Simulation summary

## monoclinic In₄GaSb₃As₂ in No. 8
DFT (LDA) results
mixing energy relative to In₄GaSb₅ and In₄GaAs₅ in the Imm2 structure: 9.947 meV atom⁻¹

## In4GaSbAs4 in Imm2
rSCAN results
remark: doubtful: it includes the strain energy of another functional's geometry
mixing energy relative to In₄GaSb₅ and In₄GaAs₅ in the Imm2 structure: 2.364 meV atom⁻¹